Computed values

The zirconium-sulfur pair (Zr_{Al}–S_{N}) in 2H-aluminium nitride (charge 0, spin 1, about C3v symmetry, nucleus: Zr with 4 N at 2.12 to 2.46 Å and 1 S at 2.43 Å, part of the defect and with the most spin) was studied in r2SCAN on HSE06 geometries (remark: not checked against measurements), where its ⁹¹Zr quadrupole coupling constant C_Q equals -6.30 MHz.